Computed values

| Crystal | Symmetry | System | Functional | Result | observed |
|---|---|---|---|---|---|
| β-Al2TiO5 | Cmcm | - | HSE06 | energy of formation -3.16 eV/atom | formation enthalpy -2607 kJ/mol (298 K) |
| Mn-Rh-Ir-Pd compound Mn₅RhIr₄Pd | P4/nmm, no. 129 | - | r2SCAN | density 13.77 g/cm³; energy above competing phases 22 meV/atom; cohesive energy 5.35 eV/atom; states at Fermi level 0.57 per eV per atom | - |
| AgGePH₃Br₃ | R3m, no. 160 | - | HSE06 | calculated least direct gap 2.26 eV; density 3.48 g/cm³ | - |
| calcium niobium carbide (CaNb₃C₃) | I4₁32, no. 214 | - | r2SCAN | bulk modulus 183 GPa | - |
| Hf3NbC4 | P63/mmc | - | r2SCAN | bulk modulus 261 GPa | - |
| CuZnTeI | R3m, no. 160 | - | r2SCAN+rVV10 | net moment 0.00 μB/atom | - |
| lithium hexafluoroniobate (LiNbF₆) | R3̄, no. 148 | - | HSE06 | calculated least direct gap 7.66 eV; calculated band gap with spin-orbit coupling 7.59 eV | - |
| Mg₄As₂O | R3̄, no. 148 | - | r2SCAN+rVV10 | energy of formation -1.22 eV/atom | - |
| Ti₂GeO₆ | Ibam, no. 72 | - | HSE06 | energy of formation -2.65 eV/atom | - |
| NiSnGe₂As₄ | I4̄2m, no. 121 | - | HSE06+D3 | density 5.83 g/cm³; energy above competing phases 151 meV/atom | - |
| Ta-W compound Ta₃W | Immm, no. 71 | (010) surface | r2SCAN | surface energy 2.82 J/m2 | - |
| ThZnAsN | P6₃mc, no. 186 | - | r2SCAN | net moment 0.00 μB/atom | - |